Computed values

We ran PBE+D3(BJ) on a sheet of tetradymite-type Bi2Te2Se (space group R-3m) (3 layers) and found that its electron effective mass is 0.08 m_e.

When a sheet of Hf3S5Se (space group R3) (3 layers) is calculated with r2SCAN+D3(BJ), the electron effective mass is 0.45 m_e.

We ran r²SCAN on a 2D slab of massicot (PbO) (3L) and found that its electron effective mass is 0.34 m_e.

We ran LAK on monoclinic AlGaScInO6 (space group Cm) and found that its electron effective mass is 0.36 m_e.

We ran GLLB-SC on a sheet of YInSSe2 (space group R3m) (3 layers) and found that its electron effective mass is 0.51 m_e.

We ran LDA on tetragonal ordered MgSn0.5Si0.5N2 (space group I-4) and found that its electron effective mass is 0.26 m_e.

When a 2D slab of orthorhombic PAsO4 (space group Pnma) (1L) is calculated with r2SCAN+D3(BJ) (remark: doubtful), the electron effective mass is 1.65 m_e.

When sulvanite-type TaCu3S4 (space group P-43m) is calculated with PBEsol, the electron effective mass is 1.23 m_e.